Simulation summary

| Crystal | Space group | Case | Functional | Remark | Result |
|---|---|---|---|---|---|
| TaNb4 | I4/m | (001) surface, 6.5 Å film | r2SCAN meta-GGA | - | density of states within about 0.2 eV of the Fermi energy 1.429 states/eV per atom |
| Nb6MoCr | I4/mmm, No. 139 | (100) facet, slab thickness = 9.0 Å | DFT (PBEsol) | - | density of states within about 0.2 eV of the Fermi energy 1.121 states/eV per atom |
| HfTi2N2 | Immm | (010) surface, 6.1 Å film | r2SCAN meta-GGA | - | density of states within about 0.2 eV of the Fermi energy 0.459 states/eV per atom |
| CaPtCuGa2 | P4/nmm, No. 129 | (100) facet, slab thickness = 8.5 Å | r2SCAN+SOC | doubtful: the cells may differ in a second way, such as a distortion that only some of them made, so their differences needn't come from the stated change | density of states within about 0.2 eV of the Fermi energy 0.449 states/eV per atom |
| HfTa4Nb5 | P4/mmm, No. 123 | (101) facet, slab thickness = 9.7 Å | r2SCAN+D3(BJ)-ATM+SOC | - | density of states within about 0.2 eV of the Fermi energy 1.123 states/eV per atom |
| La3Y2 | R-3m | (0001) surface, 14.6 Å film | HSE06 hybrid DFT | - | density of states within about 0.2 eV of the Fermi energy 0.956 states/eV per atom |
| MgZr | P4/nmm | (001) surface, 9.5 Å film | r2SCAN meta-GGA | - | density of states within about 0.2 eV of the Fermi energy 1.203 states/eV per atom |
| Y3AgZn2 | P4/mmm, No. 123 | (101) facet, slab thickness = 10.1 Å | r2SCAN meta-GGA | - | density of states within about 0.2 eV of the Fermi energy 0.907 states/eV per atom |
| CoPtNi3Al3 | P4mm | (110) surface, 4.0 Å film | r2SCAN+rVV10 | - | density of states within about 0.2 eV of the Fermi energy 0.683 states/eV per atom |
| NbRh2Al3 | P4/mmm, No. 123 | (110) facet, slab thickness = 4.2 Å | rev-vdW-DF2 | - | density of states within about 0.2 eV of the Fermi energy 0.451 states/eV per atom |
| TiMoN | I41md, No. 109 | (110) facet, slab thickness = 5.9 Å | DFT (PBEsol) | - | density of states within about 0.2 eV of the Fermi energy 0.950 states/eV per atom |
| Ti2NbAl3 | P-3m1, No. 164 | (11-20) facet, slab thickness = 9.0 Å | DFT-LDA | - | density of states within about 0.2 eV of the Fermi energy 0.895 states/eV per atom |
| CrAu8Ag2 | P-1, No. 2 | (001) facet, slab thickness = 22.7 Å | optPBE-vdW | not the ground state | density of states within about 0.2 eV of the Fermi energy 0.344 states/eV per atom; spin polarization P close to the Fermi level 15.23 %; largest local magnetic moment (spin contribution) 3.591 μ_B |
| Ru2RhCoAl4 | R3m, No. 160 | - | HSE06 hybrid DFT | - | density of states within about 0.2 eV of the Fermi energy 0.210 states/eV per atom |
| ScPd2In2 | P-3m1, No. 164 | (0001) facet, slab thickness = 16.4 Å | r2SCAN meta-GGA | - | density of states within about 0.2 eV of the Fermi energy 0.390 states/eV per atom |
| Ir2AuSi2 | I4/mmm | (101) surface, 6.9 Å film | r2SCAN+SOC | - | density of states within about 0.2 eV of the Fermi energy 0.368 states/eV per atom |